DFT results

With derived from AFQMC on cohesion (with the RPA's size correction), we obtain for sodium aluminum dioxide in Pna21 a correlation contribution to E_coh of 1.60 eV atom⁻¹.
With derived from AFQMC on cohesion (with the RPA's size correction), we obtain for Sr3SnS4 in Pmmm a correlation contribution to E_coh of 1.51 eV atom⁻¹.
With derived from AFQMC on cohesion (with the RPA's size correction), we obtain for Li4CdO3 in R-3m a correlation contribution to E_coh of 1.41 eV atom⁻¹.
Calculations on Ga3SiCN3 in Pm with derived from AFQMC on cohesion (with the RPA's size correction) yield a correlation contribution to E_coh of 2.08 eV atom⁻¹.
Calculations on chalcopyrite CuInS2 in I-42d with derived from AFQMC on cohesion (with the RPA's size correction) yield a correlation contribution to E_coh of 1.70 eV atom⁻¹.
Calculations on rutile GeO2 in P42/mnm with derived from AFQMC on cohesion (with the RPA's size correction) yield a correlation contribution to E_coh of 2.23 eV atom⁻¹.
With derived from AFQMC on cohesion (with the RPA's size correction), we obtain for magnesium orthogermanate in Fd-3m a correlation contribution to E_coh of 1.82 eV atom⁻¹.
With derived from AFQMC on cohesion (with the RPA's size correction), we obtain for Ruddlesden-Popper dibarium stannate a correlation contribution to E_coh of 2.11 eV atom⁻¹.